- Zn3Cd5SSe7 (R3m), under biaxial strain of -2.4% in the (0001) plane: PET-OMat-S (machine-learned potential) energy relative to the unstrained cell 8.669 meV/atom, mean in-plane stress, positive in tension -2.196 GPa
- HgCu2SiSe4 (I-4), at a pressure of 1 GPa: PBE+D3 volume 23 Å³/atom
- Al2Cu3Co2 (R3m): PET-OMat-S (machine-learned potential) bulk modulus 133 GPa
- L10 ZnPt: SevenNet-l3i5 (machine-learned potential) lowest optical phonon at the zone centre (negative if imaginary) 136.0 cm⁻¹